{"formula": "BeZnGe2As4", "sg": "P-42c", "xc": "py-sc-fermi, on r²SCAN's energies with HSE06's band edges", "remark": "or more", "log10 of the dissolved acceptor atoms per cm³": 20.8}